First-principles data

According to MACE-MPA-0 (machine-learned potential), NbZnCd2In3 (C2/m) has a volume of 22.5 Å³ per atom. At the r2SCAN+rVV10 level, filled skutterudite LaRu4Sb12 (+1.5% uniaxial deformation along [001]) shows a density of states within about 0.4 eV of the Fermi level of 0.515 states/eV per atom.